Calculated properties

[r²SCAN] NiAl [P213]: electronic DOS in a window of about ±0.2 eV centered on the Fermi energy = 0.331 states/eV per atom
[r²SCAN] TiIrRhPt [Pmmm]: electronic DOS in a window of about ±0.2 eV centered on the Fermi energy = 0.450 states/eV per atom, ⟨vF⟩ = 5.594 10⁵ m/s
[r²SCAN+SOC] TaPt3 [Pm-3m]: electronic DOS in a window of about ±0.2 eV centered on the Fermi energy = 1.123 states/eV per atom
[r²SCAN+rVV10] BaRhCoP2 [I-4m2], on the lattice of BaRhCoAs2: electronic DOS in a window of about ±0.2 eV centered on the Fermi energy = 0.548 states/eV per atom, spin polarization near the Fermi level = 35.47 %, largest atomic spin magnetic moment = 0.935 Bohr magnetons
[HSE06] LaScNi2Ga2 [P-3m1]: electronic DOS in a window of about ±0.2 eV centered on the Fermi energy = 0.577 states/eV per atom
[r²SCAN] W3Si4 [I4/mmm]: electronic DOS in a window of about ±0.2 eV centered on the Fermi energy = 0.169 states/eV per atom
[GGA-PBEsol] TiPtCuIn [F-43m]: electronic DOS in a window of about ±0.2 eV centered on the Fermi energy = 0.442 states/eV per atom, ⟨vF⟩ = 2.932 10⁵ m/s, Voigt–Reuss–Hill shear modulus = 30.23 GPa, Young's modulus (Voigt–Reuss–Hill average) = 85.49 GPa, C11 = 170.9 GPa, C12 = 162.7 GPa
[LDA (VWN)] BaFe2C2 [I4/mmm], -1.5% biaxial strain in the (001) plane: electronic DOS in a window of about ±0.2 eV centered on the Fermi energy = 0.790 states/eV per atom
[vdW-DF-C09] TiNbCuAl5 [P4/mmm]: electronic DOS in a window of about ±0.2 eV centered on the Fermi energy = 0.731 states/eV per atom
[GAM] Nb4Mo3Pt [Pmmm], +3% biaxial strain in the (001) plane: electronic DOS in a window of about ±0.2 eV centered on the Fermi energy = 0.766 states/eV per atom, ΔE vs. the undeformed cell = 30.31 meV per atom, mean in-plane stress σ∥ (positive = tensile) = 9.648 GPa
[GGA-PBEsol] BaAl2As2 [R-3m]: electronic DOS in a window of about ±0.2 eV centered on the Fermi energy = 0.099 states/eV per atom
[r²SCAN] TiV3C2 [P3m1]: electronic DOS in a window of about ±0.2 eV centered on the Fermi energy = 0.695 states/eV per atom, direction-averaged ωp = 2.943 eV, in-plane Drude plasma frequency = 3.003 eV, ħω_p,c = 2.820 eV, product of resistivity and electron mean free path, averaged over directions = 13.24 10⁻¹⁶ Ω m², resistivity–mean free path product in the basal plane = 12.74 10⁻¹⁶ Ω m²
[LDA] Z-phase TaCrN, +1.5% biaxial strain in the (001) plane, other dimensions held: electronic DOS in a window of about ±0.2 eV centered on the Fermi energy = 0.385 states/eV per atom
[r²SCAN] MgIr3 [Imm2], -2.25% biaxial strain in the (001) plane, other dimensions held: electronic DOS in a window of about ±0.2 eV centered on the Fermi energy = 0.411 states/eV per atom, ⟨vF⟩ = 6.237 10⁵ m/s, ΔE vs. the undeformed cell = 31.05 meV per atom, mean in-plane stress σ∥ (positive = tensile) = -16.41 GPa
[GGA-PBEsol] YRhIn2 [Cmcm], +0.8% biaxial strain in the (100) plane: electronic DOS in a window of about ±0.2 eV centered on the Fermi energy = 0.565 states/eV per atom, ΔE vs. the undeformed cell = 0.830 meV per atom, mean in-plane stress σ∥ (positive = tensile) = 0.656 GPa
[HSE03] Y3Au2Zn [P4/mmm]: electronic DOS in a window of about ±0.2 eV centered on the Fermi energy = 0.479 states/eV per atom